Computed values

- glassy Se₀.₆₂As₀.₃₁Ge₀.₀₇: r2SCAN+rVV10 (remark: a learned potential made the glass; this method failed its lab check; its conductivities tend to be low) κ_AF at 100 K 0.128 W/(m K), κ_AF at 150 K 0.137 W/(m K), κ_AF at 200 K 0.141 W/(m K), κ_AF at 250 K 0.143 W/(m K), κ_AF at 400 K 0.145 W/(m K), κ_AF at 500 K 0.146 W/(m K)